According to GGA-PBE, Sn3C2Ge in I-4m2 (-0.75% uniaxial strain along [110]) has a volume of 20.2 Å³ per atom.